Formula & Space group & Functional & Bulk modulus B [GPa] \\
\hline
Li2Si2O3Se2 & P2, no. 3 & r2SCAN & 29 \\
Hf5Ge3 & P63/mcm, no. 193 & r2SCAN & 141 \\
NaZn7Ge8As15Se & P1, no. 1 & r2SCAN & 64 \\
Ba2Sc5In3O2 & I4/mmm & r2SCAN & 43 \\